{"formula": "La2ScPd4Si3", "sg": "P-4m2", "xc": "r2SCAN+SOC", "DOS near EF (about ±0.4 eV) [states/eV per atom]": 0.603}
{"formula": "Sc2Pd2Sn", "sg": "R-3m", "case": "neutral Sn vacancy, 35-atom cell", "xc": "hybrid DFT (HSE06)", "DOS near EF (about ±0.4 eV) [states/eV per atom]": 0.297}